r2SCAN+rVV10 predicts that Eu₃Si₂As₄ (#14) has a first-neighbor distance r(Si–As) of 2.34 angstrom and a first-neighbor distance r(Eu–As) of 3.01 angstrom.

r²SCAN gives MnFe₂Pt₅ (#65) a first-neighbor distance r(Mn–Pt) of 2.65 angstrom and a first-neighbor distance r(Fe–Pt) of 2.71 angstrom.

r²SCAN gives Pd6CuAl (P4/mmm) a first-neighbor distance r(Pd–Al) of 2.72 angstrom, a shortest Pd–Pd bond length of 2.72 angstrom and a first-neighbor distance r(Pd–Cu) of 2.73 angstrom.

r²SCAN gives Y₄Au₃Ga (#25) a first-neighbor distance r(Au–Ga) of 2.90 angstrom, a shortest Au–Au bond length of 2.99 angstrom and a first-neighbor distance r(Y–Au) of 3.00 angstrom.

r²SCAN gives NiPt4Cu (P4/mmm) a first-neighbor distance r(Ni–Pt) of 2.60 angstrom and a first-neighbor distance r(Pt–Cu) of 2.64 angstrom.

r²SCAN gives MgPt₄ (#87) a first-neighbor distance r(Mg–Pt) of 2.76 angstrom.

r2SCAN+U predicts that BiNiO3 (R3) has a first-neighbor distance r(Ni–O) of 1.94 angstrom and a first-neighbor distance r(Bi–O) of 2.33 angstrom.

r2SCAN+rVV10 predicts that SrSmCuTe3 (Cmcm) has a first-neighbor distance r(Cu–Te) of 2.64 angstrom, a first-neighbor distance r(Sm–Te) of 3.09 angstrom and a first-neighbor distance r(Sr–Te) of 3.33 angstrom.

r²SCAN gives SrCa₂Ga (#62) a first-neighbor distance r(Ca–Ga) of 3.21 angstrom and a first-neighbor distance r(Sr–Ga) of 3.32 angstrom.

r2SCAN+U predicts that Ba₂GdNpO₆ (#225) has a first-neighbor distance r(Np–O) of 2.13 angstrom, a first-neighbor distance r(Gd–O) of 2.26 angstrom and a first-neighbor distance r(Ba–O) of 3.11 angstrom.

r²SCAN gives Rh₂Ga₉ (#7) a first-neighbor distance r(Rh–Ga) of 2.47 angstrom.

r²SCAN gives Fe₅Al₄ (#139) a first-neighbor distance r(Fe–Al) of 2.51 angstrom and a shortest Fe–Fe bond length of 2.54 angstrom.

r²SCAN gives CaCo₂P₂ (#164) a first-neighbor distance r(Co–P) of 2.16 angstrom and a first-neighbor distance r(Ca–P) of 2.89 angstrom.

r²SCAN gives Sr₃ScNb₂O₉ (#164) a first-neighbor distance r(Nb–O) of 1.97 angstrom, a first-neighbor distance r(Sc–O) of 2.07 angstrom and a first-neighbor distance r(Sr–O) of 2.84 angstrom.

r²SCAN predicts that Sc2Ni3Ga5 (Cmc21) has a first-neighbor distance r(Ni–Ga) of 2.37 angstrom, a first-neighbor distance r(Sc–Ni) of 2.65 angstrom and a first-neighbor distance r(Sc–Ga) of 2.82 angstrom.

r²SCAN gives Mg2ZrPd3 (P-3m1) a first-neighbor distance r(Mg–Pd) of 2.72 angstrom and a first-neighbor distance r(Zr–Pd) of 2.72 angstrom.

r2SCAN+rVV10 gives Rb₂Ag₂PaSe₄ (#12) a first-neighbor distance r(Ag–Se) of 2.65 angstrom, a first-neighbor distance r(Pa–Se) of 2.88 angstrom and a first-neighbor distance r(Rb–Se) of 3.44 angstrom.

r²SCAN predicts that Cr₆CN (#2) has a first-neighbor distance r(Cr–N) of 1.93 angstrom and a first-neighbor distance r(Cr–C) of 1.95 angstrom.

r²SCAN gives Sc₃AsTe (#11) a first-neighbor distance r(Sc–As) of 2.69 angstrom and a first-neighbor distance r(Sc–Te) of 2.99 angstrom.

r²SCAN predicts that Ca3Mg12Rh4 (P63/mmc) has a first-neighbor distance r(Mg–Rh) of 2.52 angstrom and a first-neighbor distance r(Ca–Mg) of 3.19 angstrom.

r²SCAN gives Ba₂Pd₂Zn₃ (#12) a first-neighbor distance r(Pd–Zn) of 2.59 angstrom and a first-neighbor distance r(Ba–Pd) of 3.11 angstrom.

r²SCAN gives Ti2Pt2Cu (P4/mbm) a first-neighbor distance r(Ti–Pt) of 2.54 angstrom and a first-neighbor distance r(Pt–Cu) of 2.84 angstrom.

r²SCAN predicts that Zr₃Fe₅Co₃Al (#160) has a first-neighbor distance r(Fe–Co) of 2.41 angstrom, a shortest Fe–Fe bond length of 2.46 angstrom, a first-neighbor distance r(Co–Al) of 2.82 angstrom, a first-neighbor distance r(Zr–Fe) of 2.82 angstrom and a first-neighbor distance r(Zr–Co) of 2.88 angstrom.

r²SCAN gives Mn₂Co₂NiIrAl₂ (#115) a first-neighbor distance r(Mn–Co) of 2.49 angstrom, a first-neighbor distance r(Mn–Ni) of 2.49 angstrom, a first-neighbor distance r(Co–Al) of 2.50 angstrom and a first-neighbor distance r(Ir–Al) of 2.53 angstrom.